monoclinic ordered CdS0.75Te0.125Se0.125 [Pm] was studied in PBEsol, where its hole conductivity effective mass (directional harmonic mean) equals 0.278 m₀ and its median optical excitation energy equals 4.958 eV.